NH3* → NH2* + H* on Co/Si-terminated CoSi2(110) by RPBE//rev-vdW-DF2 (remark: not checked against measurements) → ΔE_r (each adsorbed species calculated separately) -0.08 eV